{"compound": "CaMg₃(CO₃)₄", "space_group": "R32", "observed": "density 2.87 g/cm³ (huntite, calculated from X-ray cell)", "method": "DFT (PBE)", "calculated density [g/cm^3]": 2.78, "ΔE vs. competing phases [meV atom⁻¹]": 4, "atomization energy per atom [eV atom⁻¹]": 5.86}
{"compound": "Ba₃Re₂O₇ (barium rhenium oxide)", "space_group": "I4/mmm", "method": "r2SCAN linear response, mean field", "molecular-field Néel point from a linear-response calculation [K]": 1353}
{"compound": "BaFe2O2Se2", "space_group": "C2/m", "method": "HSE06 hybrid DFT", "calculated bandgap energy [eV]": 2.63}
{"compound": "Ca2H(BH4)3", "space_group": "Pm", "method": "r2SCAN meta-GGA", "cell volume per atom [Å3/atom]": 9.6}